DFT results

When the Mg-P pair (Mg(Si)–P(Si)) in 4H-SiC (4H polytype, charge +1, spin 1, on the quasi-cubic site of Si and the quasi-cubic site of Si, about C1 symmetry, nucleus: Si with 4 C at 1.85 to 1.89 Å, 3.77 Å from the atom with the most spin) is calculated with PBEsol on HSE06 geometries, the net spin on the atom (in its Voronoi cell) is 0.005 electrons.

When a free-standing fluorite (Fm-3m) CeO2(111) slab with 6 cation layers (unpassivated slab, 1×2 in-plane supercell, 1 Zr in place of Ce per 102 Å², dopants in the outermost cation plane) is calculated with LDA on r2SCAN+rVV10 geometries (remark: not checked against measurements), the solution energy (taking up monoclinic ZrO2 and giving off fluorite CeO2) is 0.801 eV per Zr and the change on doping in the vacuum-level step (face near the dopants minus far face) is 0.02 eV.

When Sn/Ni(100), single adatom at a close-packed step is calculated with transition-state theory on RPBE (remark: the same calculation in r2SCAN+rVV10 missed its lab check on barriers; the prefactor is assumed, and may be tenfold off), the rate per path of descending the step by exchange (25 °C) is 0.014 s⁻¹, the rate per path of descending the step by exchange (100 °C) is 9.8 s⁻¹, the rate per path of descending the step by exchange (250 °C) is 17000 s⁻¹ and the rate per path of descending the step by exchange (400 °C) is 1.1e+06 s⁻¹.

We ran r2SCAN on Ti on Al's site in Ru2Al3 in I4/mmm (the lowest of the inequivalent sites) and found that its Bader charge of Ti is 1.49 e, its magnetic moment of Ti is 0 μB, its relaxation volume is 2.3 Å³, its shortest Ti-Ru distance is 2.66 Å and its shortest Ti-Al distance is 2.80 Å.

When Ru(CH2CHCH2)2(cod) adsorbed on Ru(0001) precovered with 1.9 CH2CHCH2 per nm² (1.59 nm² cell, cod: 1,5-cyclooctadiene) is calculated with rev-vdW-DF2 (remark: this method missed its lab check on clean surfaces; it may split as it lands), the change in adsorption energy from the clean surface (positive if weaker) is 0.19 eV.

When the band of the antisymmetric deformation of CH3 bonded to N (the lower in wavenumber of 2 such; 2 modes per cell) at the reacting site before the step NMe2* + H* → HNMe2 (earlier: HNMe2 dissociates at a bond to H) on bare Mo(110) (1.1 nm² cell) is calculated with rev-vdW-DF2 (remark: not checked against measurements), the infrared intensity (per cell, field normal to the surface) is 0.0 km/mol.

We ran PBEsol on random substitution of aluminum by indium in CuAl2 in I4/mcm (37% of Al sites, equivalent to 24.8 per 100 total lattice sites) and found that its density is 6.18 g/cm³ and its volume change from the perfect crystal with as many sites (uncertain by 0.5 points or more) is 13.0 %.

We ran r2SCAN+rVV10 on the band of the rock of PH2 bonded to Ge (one mode per cell) at the reacting site after the step PH3(g) → PH2* + H* (at two bonded surface atoms (bare Ge and bare Ge)) on otherwise hydrogen-covered silicon (110) face (cell area 1.3 nm²) (remark: the product may have lower forms) and found that its harmonic wavenumber is 681 cm-1 and its harmonic wavenumber with D in place of H is 491 cm-1.

We ran r2SCAN ΔSCF on r2SCAN+rVV10 geometries on a surface O atom (bonded to H and Hf, and to Si of the adsorbate; donating an H bond to O; 0.1 Å below the adsorbate-free surface's top heavy atom) beside intact adsorbed SiBr4 on OH-terminated m-HfO2(-111) (terminal OH: 2.3 nm⁻², bridging OH: 2.3 nm⁻²) (adsorbate coverage of 0.76 per nm²) (remark: its lab check passed, but had no case like this; partly dissociated, with a bond stretched by over 18%; at best metastable, as a reacted form is lower) and found that its core-level O 1s binding energy (from the vacuum level of the adsorbate-free surface, calibrated to one measured line) is 537.10 eV, its core-level O 1s binding-energy shift (relative to the substrate's own line) is 1.90 eV, its initial-state part of the O 1s shift (relative to the substrate's own line) is 0.81 eV and its final-state (screening) part of the O 1s shift (relative to the substrate's own line) is 1.09 eV.

We ran HSE06 on r2SCAN geometries on an O atom (bonded to 2 In and 1 Zn; 1.77 Å from the defect) at interstitial H (charge +1; as a hydroxyl; nearest metals Zn at 2.3 Å, In at 2.4 Å, In at 2.4 Å, In at 2.6 Å and In at 3.7 Å) in amorphous indium zinc oxide with an atomic In:Zn ratio of 5:1 (remark: such values missed their lab check; a learned potential made the glass) and found that its quadrupole coupling C_Q of ¹⁷O is 4.39 MHz.

When Si_Hf defect near the interface between amorphous HfO2 and the amorphous InGaZnO4 beneath it (a-HfO2 side of interface 1, d = 2.6 Å) is calculated with r2SCAN (remark: one site in one model; includes a wider rearrangement of the stack; involves a charge at which the stack's own anions bond to each other; the same calculation in HSE06 missed its lab check), the transition level above valence band of amorphous InGaZnO4 (+2/0) is 0.82 eV.

When an O atom (bonded to 2 In and 2 Zn; 2.95 Å from the defect) at an O vacancy with two H 4.3 Å away (charge 0; as two H on metals; the missing O was bonded to 4 In; the metals nearest to the vacant site are In at 2.2 Å, In at 2.7 Å, In at 2.7 Å, In at 2.9 Å and Zn at 3.0 Å) in amorphous In-Zn oxide (In:Zn = 1:2) is calculated with r2SCAN (remark: such values missed their lab check; a learned potential made the glass; includes a lasting rearrangement of the glass; the sign means little, as η is near 1), the quadrupole coupling C_Q of ¹⁷O is -2.42 MHz and the field-gradient asymmetry η is 0.95.

When a parallel bilayer of H-WTe2 on ZrS2 in AbC AbA stacking (sites lettered from the bottom, anions in capitals, strained to a common lattice) is calculated with optB86b-vdW (remark: not checked against measurements; rough, as the gap is nearly or fully closed; sensitive to the choice of valence shells), the interlayer spacing between the facing atomic planes is 3.103 Å.

We ran HSE06 on the oxygen vacancy (V_O) close to the interface of indium-terminated InP(001) with Al2O3 (0.1 Å into the amorphous Al2O3 from interface 1, the upper cation-terminated (001) face of InP against Al2O3, at a site bonded to 1 Al + 2 In) (remark: one site in one model; a charge may be bound only by the small cell) and found that its net spin moment (charge state -1) is 1 μB, its shortest distance across the vacancy, Al-In (charge state -1) is 2.71 Å and its largest Hirshfeld spin of one atom, on In (charge state -1) is 0.39 μB.

When a surface Pt atom (bonded to 9 Pt, and to O of the adsorbate; 0.1 Å above the adsorbate-free surface's top heavy atom) beside intact adsorbed HCOOH on bare Pt(111) surface (adsorbate coverage of 0.94 per nm²) is calculated with r2SCAN ΔSCF on r2SCAN+rVV10 geometries, the core-level Pt 4f7/2 binding energy (from the Fermi level, calibrated to one measured line) is 71.06 eV, the core-level Pt 4f7/2 binding-energy shift (relative to the substrate's own line) is 0.00 eV, the initial-state part of the Pt 4f7/2 shift (relative to the substrate's own line) is 0.01 eV and the final-state (screening) part of the Pt 4f7/2 shift (relative to the substrate's own line) is -0.01 eV.

We ran r2SCAN on an In atom (bonded to 5 O; 3.37 Å from the defect) at interstitial H (charge -1; as H on metal; nearest metals Ga at 1.7 Å, In at 1.9 Å, Ga at 3.0 Å, In at 3.2 Å and In at 3.4 Å) in amorphous In-Ga oxide (In:Ga = 2:1) (remark: such values missed their lab check, which had only other elements; a learned potential made the glass; the structure isn't a minimum in HSE06; usually not the lowest form at this charge) and found that its quadrupole coupling C_Q of ¹¹⁵In is 117 MHz and its field-gradient asymmetry η is 0.50.

We ran HISS on regular Si-Si bond + H, near the SiO2/Si0.75Ge0.25(001) interface (Si0.75Ge0.25 strained to Si) (1.5 Å from interface 1 on the Si0.75Ge0.25 side) (remark: one site in one model; shallow levels aren't counted; the passivant doesn't stay bonded at the defect; the defect moves or rebonds away from this site) and found that its stable charge with the Fermi level at the VBM of Si0.75Ge0.25 is 1 e and its stable charge with the Fermi level at the CBM of Si0.75Ge0.25 is -1 e.

When a (110) superlattice composed of the perovskites CaTiO3 and CaHfO3 ((1/1) cation-plane superlattice, fully relaxed to zero stress, SG P21/c, pseudocubic setting a ≤ b, single-domain, 0 K, constant strain) is calculated with PBEsol (remark: the same calculation in r2SCAN+rVV10 missed its lab check; r2SCAN+rVV10 overestimates undoped CaTiO3's permittivity), the permittivity between fields of ±1 MV/cm (normal to the layers) is 35.1, the polarization induced by 1 MV/cm (normal to the layers) is 3.02 μC/cm² and the energy density stored at 1 MV/cm (normal to the layers) is 1.51 J/cm³.

When B substituting for Si at the coincidence interface of tetragonal MoSi2(110) with N-terminated TiN(111) (one solute atom per 0.71 nm², matched at 4:9 surface cells, rotated by 0.1°, TiN strained by 0.9% and 0.6%) is calculated with r2SCAN (remark: not checked against measurements; an idealized interface, with no sites tried inside the TiN; the solute relaxes over 1 Å off that site), the segregation energy from a substitutional site in bulk MoSi2 (negative if bound) (most stable site) is -0.94 eV.

We ran HSE06-D3(BJ)//r2SCAN+rVV10 on the etch step (*N)SiF3 + Cl(g) → *N• + SiClF3(g) (Cl• breaking the last Si-N back bond, from the Si side; once the site has reacted with 2 HF) on β-Si3N4(0001) with F and NH coverages of 6.0 and 6.0 nm⁻², respectively (1.50 nm² surface cell) (remark: not checked against measurements; without the halogen atom's spin-orbit coupling) and found that its adsorption energy before reaction (negative if bound) is -0.46 eV, its reaction energy (from the separated reactants to the separated products) is 0.20 eV and its reaction energy (from the separated reactants to the adsorbed products, before desorption) is -0.20 eV.

When SiO2 in P42/mnm (rutile-type structure, in tension along [110], other stresses relaxed) is calculated with HSE06 on r2SCAN geometries (remark: the same calculation in r2SCAN missed its lab check; in r2SCAN an instability sets in before the peak), the ideal tensile strength (estimated at r2SCAN's peak strain) is 35.1 GPa.

We ran LAK on r2SCAN geometries on an O atom (of a hydroxyl; neighbours Ga at 1.92 Å (which has 6 O), Zn at 2.03 Å (5 O), In at 2.59 Å (6 O); H at 0.984 Å; 0.98 Å from the defect) at interstitial H (charge +1; as a hydroxyl; nearest metals Ga at 2.4 Å, Zn at 2.4 Å, Zn at 2.7 Å, In at 3.0 Å and In at 3.2 Å) in a-InGaZnO (In:Ga:Zn = 3:1:1) (remark: such values missed their lab check; a learned potential made the glass; the sign means little, as η is near 1) and found that its quadrupole coupling C_Q of ¹⁷O is -6.21 MHz and its field-gradient asymmetry η is 0.98.

When a surface F atom (bonded to Al, and to Hf of the adsorbate; accepting an H bond from N; level with the adsorbate-free surface's top heavy atom; one of 2 alike) beside intact adsorbed Hf(NMe2)4 on AlN(10-10), with one F on each top Al and one H on each top N (adsorbate coverage of 1.08 per nm²) is calculated with HSE06 ΔSCF on r2SCAN+rVV10 geometries (remark: its lab check passed, but had no case like this), the core-level F 1s binding energy (from the vacuum level of the adsorbate-free surface, calibrated to one measured line) is 691.84 eV.

When GaN(10-10), with one OH on each top Ga and one H on each top N, after adsorbing 2.0 HF per nm² (0.99 nm² cell) is calculated with r2SCAN+rVV10 (remark: a rebuilt layer, which a real surface needn't reach), the mean Bader charge (added H bonded to 1 O) is 0.63 e and the mean H-O bond length (added H bonded to 1 O) is 0.982 Å.